DFT results

Calculations on orthorhombic NbV₆W₅ intermetallic (Immm) with r2SCAN meta-GGA yield a permittivity at 633 nm (ε1) of 3.0 and a permittivity at 633 nm (ε2) of 25.
With r2SCAN meta-GGA, we obtain for TmPdZn (P-62m) a permittivity at 633 nm (ε1) of -8.8 and a permittivity at 633 nm (ε2) of 12.